Calculated properties

| Formula | Space group | Case | Theory | Harmonic mode frequency ω (64-site supercell, Brillouin zone sampled at one point) [cm-1] |
|---|---|---|---|---|
| diamond cubic Si | Fd-3m | B on Si's site next to Bi on Si's site, charge 0, C3v symmetry, local vibrational mode: the only one, 2-fold degenerate | PBEsol at r2SCAN's lattice | 652 |